{"compound": "Ga1 In1 O4 Zn1", "space_group": "P2/m", "system": "substitutional cobalt impurity at the gallium site, Ga and Zn ordered in rows, charge -1, spin 3/2, about Cs symmetry, nucleus: Ga with 5 O at 1.85 to 2.20 Å, 3.31 Å from the atom with the most spin, mean of 2 alike", "method": "r²SCAN on HSE06 geometries", "remark": "the sign means little, as η is near 1", "⁶⁹Ga quadrupolar coupling constant C_Q [MHz]": -15.2}
{"compound": "clean rutile GeO₂(110) slab", "system": "ordered monolayer of the sulfonic acid C18H38O3S (R-SO3H → RSO3* + H*, R = octadecyl, H* on a surface anion), areal density 3.74 nm⁻², 2-molecule supercell", "method": "rev-vdW-DF2", "remark": "this kind of calculation missed its lab check; sensitive to the slab's thickness; such changes were mostly too negative", "coating-induced work function change Δφ from the vacuum level shift under flat-band conditions [eV]": -1.24}